Computed values

Li₂NbO₆V (P4/m, #83) / PBEsol / elastic Debye temperature: 774.6 K
Sc2GaN3 (I4/mmm) / WC / elastic Debye temperature: 788.1 K
InScAl2N4 (P3m1) / PBE / elastic Debye temperature: 571.3 K
Al3NPAs (Imm2) / PET-OMAD-S (machine-learned potential) / elastic Debye temperature: 494.0 K
NaPb₃ (P4/mmm, #123) / PBEsol / elastic Debye temperature: 105.7 K
2H-Si₀.₅Ge₀.₅ / r2SCAN / elastic Debye temperature: 474.6 K
NiAg2Zn (P4/mmm) / PBEsol / elastic Debye temperature: 320.8 K
niobium digermanide (I4/mmm, #139), started as MoSi2 type / PET-OMAD-S (machine-learned potential) / elastic Debye temperature: 443.1 K
alpha-iron / AM05 / elastic Debye temperature: 502.7 K; vs experiment: Debye temperature 467 K (α, bcc)
GaIn₂Sb₃ (Imm2, #44) / r2SCAN / elastic Debye temperature: 219.2 K
Heusler Cu₂InSc (Fm3̄m, #225) / PBE / elastic Debye temperature: 325.6 K
In2GaAlSb4 (Cm) / PBE / elastic Debye temperature: 220.6 K